First-principles data

Co5Al4Ge [No. 123], iron at the cobalt position (Fe_Co) (site 2 of 3), 1-in-20 replacement
functional: PBEsol
substitution energy E_sub: 0.29 eV

AgCoF4 [P2/m], Ni substituting for Co, 1 in 4
functional: vdW-DF-cx
remark: doubtful: it includes the strain energy of another functional's geometry
substitution energy E_sub: 0.42 eV

ZnGaNO [No. 29], phosphorus at the nitrogen position (P_N), 1-in-8 replacement
functional: PBEsol
substitution energy E_sub: 1.63 eV

SnSi3C2Ge2 [No. 6], indium at the tin position (In_Sn) (site 1 of 2), 1-in-4 replacement
functional: PBEsol
substitution energy E_sub: -0.08 eV